DFT results

According to GGA-PBE, A15 V₃Pt (space group Pm3̄n) (+3% biaxial strain parallel to (110), zero out-of-plane strain) has a density of states within about 0.2 eV of the Fermi level of 1.474 states/eV per atom and a mean in-plane stress, positive in tension of 12.92 GPa.
At the GGA-PBE level, Li2TaNbO6 (space group R-3) shows an elastic Debye temperature of 608.2 K.
According to GGA-PBEsol, Ti₃Mo₃C₂P₄ (space group P3̄m1) has an elastic constant C33 of 446.3 GPa, an elastic constant C44 of 132.8 GPa, a Poisson's ratio (Hill average) of 0.255, a longitudinal speed of sound in a polycrystal of 7.869 km/s, a transverse speed of sound in a polycrystal of 4.515 km/s and an elastic Debye temperature of 634.9 K.
Experiment gives unstrained Nb (Im-3m) a band gap of 0 eV (a metal, no gap). According to GGA-PBEsol, niobium (under biaxial strain of +0.75% in the (001) plane) has a calculated band gap of 0.00 eV.